DFT results

compound	space group	case	method	remark	result
VFePt2	P4/mmm	-	GGA-PBEsol	doubtful	DOS within ~0.4 eV of E_F 0.821 states/eV per atom; spin polarization ratio near the Fermi energy -73.89 %; largest on-site spin moment 2.363 μB; magneto-crystalline anisotropy energy per atom (positive values indicate an easy axis) -0.166 meV atom⁻¹; K_MCA (> 0 for an easy axis) -1.967 MJ/m³; μ_orb of the most magnetic element 0.068 μB
tetragonal Pt2AgGa	P4/mmm	-	MACE-MPA-0 (machine-learned potential)	-	Voigt–Reuss–Hill shear modulus 43.93 GPa; VRH-averaged elastic modulus E 120.2 GPa; second-order elastic constant C11 215.9 GPa; second-order elastic constant C12 101.4 GPa; second-order elastic constant C13 133.7 GPa; second-order elastic constant C33 199.3 GPa
tetragonal CaIrPtSi2	P4/nmm	-	r2SCAN+SOC	-	DOS within ~0.4 eV of E_F 0.351 states/eV per atom
trigonal Cr6SnGe	P-3m1	superlattice with 2/2 periodicity	optB86b-vdW	-	DOS within ~0.4 eV of E_F 1.214 states/eV per atom
orthorhombic Sc6SiGeS4	Pmmm	superlattice with 1/1 periodicity	SevenNet-0 (machine-learned potential)	-	Voigt–Reuss–Hill shear modulus 30.95 GPa; VRH-averaged elastic modulus E 82.54 GPa; Poisson's ratio (Voigt–Reuss–Hill average) 0.334; longitudinal wave speed c_L in a polycrystal 5.828 km s⁻¹; S-wave velocity of the polycrystalline material 2.913 km s⁻¹; Θ_D (elastic) 365.1 K
CrCo2In Heusler alloy	-	-	BEEF-vdW	-	DOS within ~0.4 eV of E_F 1.251 states/eV per atom; spin polarization ratio near the Fermi energy 50.94 %; largest on-site spin moment 1.908 μB
orthorhombic WPt2Co	Cmcm	-	EAM (force field)	-	maximum zone-centre vibrational frequency of the computational cell 219.4 1/cm
Rb2Cu2SSe	Amm2	-	r²SCAN	doubtful	hole conductivity effective mass (directional harmonic mean) 0.640 m_0